ilmenite-type ZnSnO₃ (R-3), (0001)-oriented surface, 18.7-Å-thick slab | MACE-MPA-0 (machine-learned potential) | surface energy: 0.47 J/m²
monoclinic Pd₈Zn₃ (C2/m) | r2SCAN meta-GGA | volume: 14.6 Å³ per atom
monoclinic Ba₂Ag₂S₂Se (C2/m) | GGA-PBEsol | hole mass (harmonic mean over directions): 0.714 m_e | shear modulus (Hill average): 19.85 GPa | Young's modulus (Hill average): 51.88 GPa | Poisson's ratio (Hill average): 0.306 | longitudinal speed of sound in a polycrystal: 3.592 km/s
trigonal TiSnPt₂S₈ (P3m1), neutral native Sn interstitial, calculated in a cell of 36 atoms | DFT-LDA (remark: doubtful: the moment doesn't fit the electron count, so bands are partly filled on this k-mesh) | net spin moment of the cell: 1.058 μB | largest spin moment on one atom: 0.262 μB
tetragonal Sc₂NiAl₈ (P4/mmm), Zr substituting for Sc, site fraction 1/8 | rev-vdW-DF2 | density of states within about 0.4 eV of the Fermi level: 0.330 states/eV per atom
cubic Ti₃Sn (Pm-3m), Ta substituting for Sn, site fraction 1/8 | HSE06 hybrid DFT | substitution energy: 1.19 eV
Pt5Sn (C2/m), (100) surface, 4.2 Å film | HSE06 hybrid DFT | calculated band gap: 0.00 eV
rhombohedral GaSnTe (R-3m) | rVV10 | elastic constant C33: 43.76 GPa | elastic constant C44: 10.25 GPa | Poisson's ratio (Hill average): 0.306
Ca5MnP4 (Cm) | HSE12s (remark: not the ground state) | calculated band gap: 1.60 eV
InS (Pnnm), Te substituting for S, 1 in 16 | HSE06 hybrid DFT (remark: doubtful: it includes the strain energy of another functional's geometry) | substitution energy: 0.70 eV
Co2AlGe (Fm-3m), neutral Al-on-Ge antisite, 32-atom cell | GGA-PBEsol | density of states within about 0.4 eV of the Fermi level: 0.505 states/eV per atom | spin polarisation near the Fermi level: 20.18 % | net spin moment of the cell: 8.508 μB | largest spin moment on one atom: 0.577 μB
tetragonal Al₃PAs₂ (I-4m2), (100)-oriented surface, 4.0-Å-thick slab | r2SCAN meta-GGA | ionization potential: 5.95 eV
trigonal Zr₂TiS₆ (P-3m1), P substituting for S (site 2 of 3), site fraction 1/24 | r2SCAN+D3(BJ) (remark: doubtful) | net spin moment of the cell: 0.335 μB | largest spin moment on one atom: 0.085 μB
Co3AgCu3 (P63mc) | MACE-MPA-0 (machine-learned potential) | bulk modulus: 138 GPa
triclinic Sc₅O₂ (P-1), Mo substituting for Sc (site 3 of 3), site fraction 1/20 | HSE06 hybrid DFT | substitution energy: 1.46 eV
MnP-type IrSi (Pnma), (110)-oriented surface, 8.4-Å-thick slab | SOGGA | calculated band gap: 0.00 eV
orthorhombic NiCu₅ (Amm2), (010)-oriented surface, 6.3-Å-thick slab | r2SCAN meta-GGA | work function: 4.44 eV
orthorhombic Ga₂Al₃P₃Sb₂ (Imm2), (010)-oriented surface, 10.1-Å-thick slab | GGA-PBEsol | surface energy: 0.83 J/m²
trigonal Al₄PAs₃ (P3m1), Se substituting for As (site 2 of 3), site fraction 1/12 | WC | calculated widest gap near the Fermi level: 1.380 eV | calculated gap between filled and empty levels: 0.000 eV
SrMgPt2Sn (I-4m2) | r2SCAN meta-GGA | density of states within about 0.2 eV of the Fermi level: 0.430 states/eV per atom
tetragonal SrPtAl₂Si (I4mm), neutral Pt antisite on the Al site, calculated in a cell of 25 atoms | HSE06 hybrid DFT | density of states within about 0.4 eV of the Fermi level: 0.285 states/eV per atom
monoclinic HfS₂Br₂ (C2/m), 2D sheet, 1-layer-thick film | r2SCAN+D3(BJ) | electron affinity: 4.20 eV
Ba2SrCa (P4mm), neutral Ba-on-Sr antisite, 32-atom cell, from the pure elements | r2SCAN meta-GGA | formation energy: 0.05 eV
ScTaRuIr (F-43m), Mo substituting for Ta, 1 in 8 | GGA-PBEsol | density of states within about 0.4 eV of the Fermi level: 0.838 states/eV per atom